HSE06+SOC predicts that the Si<sub>0.6875</sub>Ge<sub>0.3125</sub>/Si<sub>0.90625</sub>Ge<sub>0.09375</sub> heterojunction, pseudomorphic on Si(001) has a CBO (Si<sub>0.90625</sub>Ge<sub>0.09375</sub> − Si<sub>0.6875</sub>Ge<sub>0.3125</sub>) of -0.0757 eV, a VBO (Si<sub>0.6875</sub>Ge<sub>0.3125</sub> − Si<sub>0.90625</sub>Ge<sub>0.09375</sub>) of 0.226 eV, a computed E<sub>g</sub>(Si<sub>0.6875</sub>Ge<sub>0.3125</sub>) of 0.896 eV and a computed E<sub>g</sub>(Si<sub>0.90625</sub>Ge<sub>0.09375</sub>) of 1.05 eV.
r²SCAN+rVV10 gives the cubic Pd(100)/monoclinic AlGa<sub>3</sub>N<sub>4</sub>(010) [wurtzite (11-20)] interface (remark: this method failed a lab check: work of separation) a work of separation (WoS) of 2.37 J/m^2.
r²SCAN+rVV10 predicts that the hexagonal NiAs(10-11)/hexagonal AlN(10-10) interface, lattice match 2 (remark: this method failed a lab check: work of separation) has a work of separation (WoS) of 2.06 J/m^2.
r²SCAN with HSE06 band edges gives a Pt<sub>3</sub>Mg gate on a-SiO<sub>2</sub> (remark: a learned potential made the glass; doubtful) a Schottky barrier to the valence band of 5.21 eV.